Computed values

When an adlayer of dmbd on Ru(10-15) (1.69 nm² cell, dmbd: 2,3-dimethylbutadiene) is calculated with optB88-vdW//rev-vdW-DF2 (remark: not checked against measurements), the E_ads per adsorbate at 0.6 nm⁻² (average, negative = bound) is -3.09 eV, the E_ads per adsorbate at 1.2 nm⁻² (average, negative = bound) is -3.00 eV, the E_ads per adsorbate at 1.8 nm⁻² (average, negative = bound) is -2.91 eV, the E_ads per adsorbate at 2.4 nm⁻² (average, negative = bound) is -2.74 eV and the E_ads per adsorbate at 3.0 nm⁻² (average, negative = bound) is -2.05 eV.